| crystal | symmetry | case | theory | remark | average electron effective mass [mₑ] |
|---|---|---|---|---|---|
| ordered Cd₀.₇₅Zn₀.₂₅S | Pm | lattice parameters set to Cd₃ZnSe₄ values | GGA-PBEsol | - | 0.10 |
| Pb2HfZrO6 | P4/mmm | - | r²SCAN | doubtful | 0.29 |